We ran PET-OMAD-S (machine-learned potential) on Cu$_2$CdSnS$_3$Se (Cm, monoclinic) (Cm order with 50% unlike pairs) and found that its transverse sound velocity v$_t$ of the polycrystalline aggregate is 1.873 km/s and its Debye temperature from elastic constants is 225.6 K.
When ordered GaAs$_{0.4}$Sb$_{0.6}$ (R3m, rhombohedral) is calculated with r²SCAN+D3(BJ), the density of states N(E) averaged over approximately E$_F$ ± 0.2 eV is 0.023 states/eV per atom.
We ran r²SCAN+D3(BJ) on C$_6$Cl$_2$N$_2$S$_4$ (P2$_1$/c, monoclinic) (+2.4% biaxial strain in the (001) plane, other dimensions held) (remark: doubtful) and found that its directionally averaged hole effective mass (harmonic mean) is 3.638 m_0.
We ran vdW-DF3-opt2 on Ti$_3$C$_2$N (Immm, orthorhombic) (remark: doubtful: it includes the strain energy of another functional's geometry) and found that its enthalpy of formation is -1.4 eV atom⁻¹.